First-principles data

Calculations on the etch step (*Ge)2(*GeH)Ge• + CF4(g) → (*Ge)2(*GeH)GeF + CF3(g) (the dangling bond taking F from CF4) on (100) germanium with a 2×1 dimer reconstruction and every dimer atom singly H-terminated (lateral cell size: 1.28 nm²) with transition-state theory on HSE06-D3(BJ)//r2SCAN+rVV10 (remark: this method missed its lab check on barriers; semilocal DFT tends to lower or remove radicals' barriers) yield a log10 of the forward rate per vacant site (s⁻¹) from the gas at a reactant partial pressure of 1 Torr and 25 °C of -23.9, a log10 of the forward rate per vacant site (s⁻¹) from the gas at a reactant partial pressure of 1 Torr and 250 °C of -12.1, a log10 of the forward rate per vacant site (s⁻¹) from the gas at a reactant partial pressure of 1 Torr and 600 °C of -5.5, a log10 of the rate constant in s⁻¹ for passage from the adsorbed state through the TS at 25 °C of -16.1 and a log10 of the rate constant in s⁻¹ for passage from the adsorbed state through the TS at 250 °C of -3.5. Calculations on the reaction O-Sb(OEt)2* + H2O → O-Sb(OH)(OEt)* + EtOH (co-reactant's ligand exchange; following O-H* + Sb(OEt)3 → O-Sb(OEt)2* + EtOH; the grafted Sb is bonded to one O of the surface) on α-cristobalite SiO2(101) with single silanols (one OH per surface Si) at 4.9 per nm² (1.63 nm² simulation cell) with transition-state theory on r2SCAN+rVV10 (remark: this method missed its lab check on barriers; the products lie above the transition state) yield a log10 of the rate in s⁻¹ per unoccupied site for gas-phase reactant at 1 Torr crossing the barrier at 100 °C of 0.1, a log10 of the rate in s⁻¹ per unoccupied site for gas-phase reactant at 1 Torr crossing the barrier at 200 °C of 0.5, a log10 of the rate in s⁻¹ per unoccupied site for gas-phase reactant at 1 Torr crossing the barrier at 300 °C of 0.7, a log10 of the rate in s⁻¹ per unoccupied site for gas-phase reactant at 1 Torr crossing the barrier at 400 °C of 0.9, a common logarithm of the rate constant in s⁻¹ for the adsorbed reactant to cross the barrier at 100 °C of 1.3 and a common logarithm of the rate constant in s⁻¹ for the adsorbed reactant to cross the barrier at 200 °C of 3.7. With transition-state theory on rev-vdW-DF2//r2SCAN+rVV10, we obtain for the reaction In(CH3)3(g) → In(CH3)2* + CH3* (dissociative adsorption) at two neighbouring rebonded atoms at a step's foot (bare Si and bare Si) on stepped Si(001)-(2×1) with rebonded SB steps, H-terminated except at the reaction site (4.73 nm² simulation cell) (remark: r2SCAN+rVV10 missed its lab check on barriers; a barrierless path may exist; a lower path may exist) a log10 of the rate in s⁻¹ per unoccupied site for gas-phase reactant at 1 Torr crossing the barrier at 600 °C of 4.4, a log10 of the rate in s⁻¹ per unoccupied site for gas-phase reactant at 1 Torr crossing the barrier at 800 °C of 3.9, a log10 of the rate in s⁻¹ per unoccupied site for gas-phase reactant at 1 Torr crossing the barrier at 1000 °C of 3.7, a common logarithm of the rate constant in s⁻¹ for the adsorbed reactant to cross the barrier at 400 °C of 10.6, a common logarithm of the rate constant in s⁻¹ for the adsorbed reactant to cross the barrier at 600 °C of 11.1 and a common logarithm of the rate constant in s⁻¹ for the adsorbed reactant to cross the barrier at 800 °C of 11.3.